DFT results

Q: What does r2SCAN meta-GGA give for Al3F11 (space group P21/c, monoclinic)?
A: The cell volume per atom is 10.9 A^3/atom.